Computed values

CoThGe (P63/mmc) was studied in r2SCAN, where its μ_0M (r2SCAN) equals 0.15 T.